Computed values

## the gas-phase reaction Pt(CH3)3Cp → Pt(CH3)2 + cyclo[CH(CH3)CHCHCHCH]
transition-state theory on ωB97M-V//PBE0-D3(BJ) with Lindemann falloff results
remark: this method missed its lab check on main-group rates
log10 k(T, p) in s⁻¹ for T = 300 °C, p = 100 Pa, bath gas N2: -5.8

## C (Fd-3m), interstitial Fe
HSE results
distance between Fe and its nearest neighbor C in the +2 charge state: 1.74 Å
distance between Fe and its nearest neighbor C in the +1 charge state: 1.73 Å
distance between Fe and its nearest neighbor C in the 0 charge state: 1.71 Å
distance between Fe and its nearest neighbor C in the -1 charge state: 1.69 Å
distance between Fe and its nearest neighbor C in the -2 charge state: 1.66 Å

## amorphous SiO2 with 4.1 OH per nm², reaction O-H* + Hf(MeCp)2Me(OMe) → O-Hf(MeCp)2Me* + MeOH (Hf(MeCp)2Me(OMe) = methoxo(methyl)bis(methylcyclopentadienyl)hafnium) at a full inhibitor layer of acetic acid (bound by AcOH + OH* → C2H3O2* + H2O; 3.4 per nm²), less one molecule per cell,, 1.45 nm² cell, gas at 10 Pa
transition-state theory on optB88-vdW//r2SCAN+rVV10 results
remark: not checked against measurements; one patch of a glass that a learned potential made; the slab has a lower form; with estimated vibrations
log10 of the net rate per site in s⁻¹ at 150 °C, ignoring competing reactions: 0.4
log10 of the net rate per site in s⁻¹ at 250 °C, ignoring competing reactions: -0.2
log10 of the net rate per site in s⁻¹ at 350 °C, ignoring competing reactions: -0.8

## hydrogenated a-SiCN containing 39 atom % H (Si36N22C28H54 supercell), one Ar atom, single-cell bottleneck, center-to-nearest-atom distance 2.05 Å in the pristine glass, closest approach 2.21 Å between Ar and H
r2SCAN on r2SCAN+rVV10 geometries results
remark: not checked against measurements; the glass is a bond-switching model
permeation activation energy E_P (maximum along the most favorable pathway through the glass, measured from the free gas): 0.81 eV
bottleneck energy of the easiest diffusion path through the glass, relative to the most stable site: 0.76 eV

## copper (Fm-3m), carbon diffusing interstitially
r2SCAN+rVV10 + harmonic transition-state theory on rescaled r2SCAN geometries and vibrations results
remark: the same calculation in r2SCAN missed its lab check on diffusivities
log10 of the diffusion coefficient in m²/s at 100 °C: -21.6
log10 of the diffusion coefficient in m²/s at 400 °C: -14.5
log10 of the diffusion coefficient in m²/s at 800 °C: -11.2
Arrhenius activation energy E_a of diffusion at 400 °C: 1.19 eV
log10 of the diffusion pre-exponential factor D_0 (m²/s) at 400 °C: -5.6

## zinc-blende SiGe (F-43m), B on Ge's site next to interstitial H, an ordered alloy, charge 0, C3v symmetry, local vibrational mode: the 5th highest of 6, 2-fold degenerate, in a phonon gap
r²SCAN results
remark: its lab check passed, but had no case like this
change in harmonic wavenumber upon deuteration at the defect's H site: -8.5 cm⁻¹
ratio of harmonic wavenumbers before and after replacing the H atom in the defect with deuterium: 1.031
harmonic vibrational frequency shift on substituting ¹⁰B for the defect's ¹¹B: 1.6 cm⁻¹

## T-phase (P42/nmc) HfO2 (100) film with 8 layers of metal ions and vacuum on both sides, indexed with a = 3.6 Å, b = 3.6 Å, c = 5.2 Å, coverage of 2 H2O per 37 Å² on each surface
one-shot HSE06 on r2SCAN+rVV10 orbitals and geometries results
remark: not checked against measurements; sensitive to the arrangement of H; the k-mesh can miss a band edge
mean IE of the two faces: 6.16 eV
mean of the top- and bottom-surface EAs: 0.80 eV
theoretical E_gap (counting any surface states): 5.36 eV

## clean Mo(110), reaction MoO2Cl2 → MoO2Cl* + Cl* at a full inhibitor layer of pyrrole (bound by pyrrole → C4H4N* + ½ H2; 4.6 per nm²), less one molecule per cell,, cell footprint 1.54 nm², gas pressure set to 10 Pa
transition-state theory on optB88-vdW//r2SCAN+rVV10 results
remark: not checked against measurements; from a constrained structure, not a true saddle; the inhibitors move aside, over an unknown barrier; with estimated vibrations
Arrhenius activation energy referenced to the adsorbed state at 400 °C: 2.03 eV
log k (base 10, k in s⁻¹) for the surface reaction from the adsorbed state at 400 °C: -2.0
log10 of the reverse rate constant in s⁻¹ at 400 °C: 12.1
log10 of the site-normalised forward rate (s⁻¹) at 400 °C, reverse step neglected: -2.0

## amorphous InGaZnO4 cooled from the melt at 3 K/ps, Ga atom (bonded to 5 O; 2.20 Å from the defect) at an O vacancy (charge +2; the missing O was bonded to 1 In, 1 Ga and 2 Zn; nearest metals Zn at 2.1 Å, Zn at 2.2 Å, Ga at 2.2 Å, In at 2.3 Å and Ga at 2.9 Å)
LAK on r2SCAN geometries results
remark: such values missed their lab check; a learned potential made the glass
C_Q(⁷¹Ga): 11.1 MHz

## bare TiN(100), reaction MoCl5 → MoCl4* + Cl* at a full inhibitor layer of butanal (bound by butanal → C4H7O* + ½ H2; 5.6 per nm²), 1.78 nm² cell
rev-vdW-DF2//r2SCAN+rVV10 results
remark: not checked against measurements; other bonds change too; the inhibitors move aside, over an unknown barrier
ΔE_r for forming the adsorbed products from the non-interacting reactants: -0.51 eV

## polar orthorhombic (Pca21) Hf0.5Zr0.5O2 with Er on 6.25% of the cation sites and compensating vacancies on 1.56% of the O sites, (001) film at +2% biaxial strain, one quasi-random Hf15Zr15Er2O63 cell, single domain, axis 1 the long one and 3 along the polarization as counted from fluorite
r²SCAN results
remark: not checked against measurements
elastic stiffness coefficient c11 (Voigt notation): 217 GPa
elastic stiffness coefficient c22 (Voigt notation): 353 GPa
elastic stiffness coefficient c33 (Voigt notation): 348 GPa
elastic stiffness coefficient c23 (Voigt notation): 106 GPa
elastic stiffness coefficient c13 (Voigt notation): 63 GPa
elastic stiffness coefficient c12 (Voigt notation): 64 GPa

## decomposition of *SiH3SiH2SiH2 to *SiH3SiH2 and *SiH2 over ScSi(010) terminated by both Sc and Si (lattice constants c < a < b)
harmonic transition-state theory on r2SCAN+rVV10//rev-vdW-DF2 results
remark: the same calculation in rev-vdW-DF2 missed its lab check on barriers; the program warned about an electronic state
200 °C forward rate constant, log10(k/s⁻¹): 5.5
300 °C forward rate constant, log10(k/s⁻¹): 6.8
400 °C forward rate constant, log10(k/s⁻¹): 7.7
log10 of the reverse reaction rate per site in s⁻¹ at unit coverages and 300 °C: 2.5

## L12 Al3Li(111) under a thin melt-quenched Al2O3 layer, layer coverage 50 nm⁻², mean over 2 configurations, surface supercell area 111 Å²
PBEsol + Boltzmann transport results
remark: the same calculation in r2SCAN missed its lab check on pure metals; a learned potential made the layer
surface diffuseness 1 − p (0 = fully specular): 0.895
resistivity size-effect coefficient per surface, Δρ × t, thick-film limit: 12.66 μΩ cm nm

## MoF6 adsorbed on the fluorinated α-Al2O3(0001) surface with a bridging F density of 15.3 nm⁻², undissociated, 0.73 molecules/nm²
RPBE-D3//r2SCAN+rVV10 results
remark: not checked against measurements
E_ads (negative for stable adsorption): -0.23 eV

## C2H5/Ir(111), cell cross-section 1.03 nm^2
r2SCAN+rVV10//rev-vdW-DF2 results
E_f per adsorbate at 1.0 nm⁻² (average, referenced to CH4(g) and H2(g)): 0.78 eV
E_f per adsorbate at 1.9 nm⁻² (average, referenced to CH4(g) and H2(g)): 0.78 eV
E_f per adsorbate at 2.9 nm⁻² (average, referenced to CH4(g) and H2(g)): 0.78 eV
E_f per adsorbate at 3.9 nm⁻² (average, referenced to CH4(g) and H2(g)): 0.78 eV
E_f per adsorbate at 4.8 nm⁻² (average, referenced to CH4(g) and H2(g)): 0.85 eV
E_f per adsorbate at 5.8 nm⁻² (average, referenced to CH4(g) and H2(g)): 0.94 eV

## Langmuir–Hinshelwood step cyclo[C(CHCH2)CHCHCHCH](a) + O(a) → cyclo[C(CHCH)CHCHCHCH](a) + OH(a) over Ru(10-11)
r2SCAN+rVV10//rev-vdW-DF2 results
remark: not checked against measurements
Δ_rE for separately adsorbed species: 0.24 eV

## breaking of the silicon-hydrogen bond in Si(GeH3)F2-H (a molecular model of SiGe) by the F⁻ ion in water, 3 added explicit waters, c(etchant) = 1 mol/L, along the associative path
ωB97M-V/SMD//B3LYP-D4 results
remark: this method missed its lab check; the change with temperature is unreliable
ΔG‡ at 80 °C (maximum rise in G from the reactants or any prior minimum): 83.4 kJ mol⁻¹
log10 of the per-bond transition state theory rate in s⁻¹ at 80 °C in 1 M etchant: 0.5

## surface reaction Co(CH2CHCH2)(CO)3* + H* → Co(CO)3* + CH3CHCH2* on the Si-terminated CoSi2(111) surface
harmonic transition-state theory on r2SCAN+rVV10//rev-vdW-DF2 results
remark: the same calculation in rev-vdW-DF2 missed its lab check on barriers; an adsorbed state has a lower form, perhaps behind a barrier; the path may rise further; a lower path, on which other bonds change too, may exist; only an estimate, as no saddle converged
200 °C forward rate constant per site at unit coverages, log10(k/s⁻¹): 2.7
300 °C forward rate constant per site at unit coverages, log10(k/s⁻¹): 4.4
400 °C forward rate constant per site at unit coverages, log10(k/s⁻¹): 5.6

## beta-Ga2O3 (C2/m), Ge on Ga's site, tetrahedral Ga site, charge +1, no free-carrier scattering, 1e20 defects/cm³, averaged over directions
HSE06 (partly with r2SCAN force constants) + T-matrix and Boltzmann transport results
remark: the same calculation in r2SCAN missed its lab check on dopants that give free carriers; the defect's scattering is probably a little low; probably a little high, from the phonon mesh
lattice thermal conductivity reduction at room temperature: 2.9 %
thermal resistivity increment ΔW (300 K): 1.8 m K/kW

## H-Si(100) surface (2×1, 1 H on each dimer atom), etch step F2(g) → F (on a further Si and a further Si) + F (on the site's neighbour Si), with the surface's Si-Si parted (the first reaction of F2 near the Si-Si back bond of (*Si)2(*SiH)SiH; biaxially strained by +2%), supercell cross-section 1.23 nm²
r2SCAN+rVV10 results
remark: this method missed its lab check on barriers; another bond may react more easily; no saddle was found
activation energy relative to the start of the reaction path: 0.00 eV

## thermal ALD process for NbSi2 with NbI5 as the first precursor and SiH4 as the second reactant on Si-terminated NbSi2(10-12), doses: 10 Pa for 2 s then 100 Pa for 10 s, with 5 s purges
a mean-field microkinetic model on rev-vdW-DF2 (worse than guessing on published processes) results
remark: this model missed its lab check; saturation is unsure, as dense layers rebuild the surface; rests on which adsorbates are assumed to crowd each other; the precursor may go on decomposing, so the real window may end far lower; by-products leave only because the model's crowding weakens their binding; near this end, the outcome rests on a by-product's vapour pressure, which is very unsure
upper edge of the ALD window within the scanned range of 50 to 400 °C: 125 °C

## gaseous Sn(O)Me, name: methyloxotin
r2SCAN-D4//ωB97X-D3(BJ) results
remark: not checked against measurements
vertical ionization energy: 8.87 eV
adiabatic IE with rearrangement upon ionization: 5.59 eV
VEA: 2.01 eV
EA (adiabatic): 2.10 eV
negative-ion vertical detachment energy: 2.07 eV

## the gas-phase abstraction Cu(iPr-amd) + CH3 → Cu(CH3CH(CH3)NC(CH2)NCH(CH3)CH3) + CH4, iPr-amd: N,N'-diisopropylacetamidinate
PW6B95-D3(BJ)//ωB97X-D3(BJ) results
remark: the same calculation in ωB97M-V missed its lab check on activation energies
enthalpy barrier at 298 K with respect to the free reactants on the doublet potential energy surface: 31.1 kJ mol⁻¹

## gas-phase reaction MnF2 → MnF + F
a collision-limit estimate on PBE0-D3(BJ) results
remark: not checked against measurements
upper limit of log10 k∞ (k∞ in s⁻¹) at 200 °C: -41.3
upper limit of log10 k∞ (k∞ in s⁻¹) at 300 °C: -31.1
upper limit of log10 k∞ (k∞ in s⁻¹) at 400 °C: -24.0